TiN(001)/a-HfO2/TiN(001) stack with 5.2 extra O atoms per nm², Ti atom (bonded to 5 N at 1.96 to 2.13 Å and 1 O at 2.24 Å; bonded to the added O; 2.0 Å into the electrode from the electrode's outer plane) at O on N's site (4.3 Å into the electrode from the electrode's outer plane) in a stack / PBEsol ΔSCF on r2SCAN geometries (remark: atoms' shifts narrowly missed their lab check; one small model of the interface; the stack has a lower, rebuilt form) / core-level Ti 2p binding-energy shift (relative to the same atom without the defect) 0.13 eV / initial-state part of the Ti 2p shift (relative to the same atom without the defect) 0.16 eV / final-state (screening) part of the Ti 2p shift (relative to the same atom without the defect) -0.03 eV